Computed values

r2SCAN+D3(BJ) gives a 2D slab of thallium(III) oxychloride [Pmmn] (2 layers) an ionization energy of 7.82 eV.

rev-vdW-DF2 gives the (11-20) facet of BeLiAs [P63mc] (7.7 Å film) an ionization energy of 4.18 eV.

LDA gives the (110) surface of pyrite-type RuS2 [Pa-3] (7.9 Å film) an ionization energy of 5.00 eV.

r2SCAN gives the (100) facet of BeCsF3 [P212121] (4.8 Å film) an ionization energy of 7.74 eV.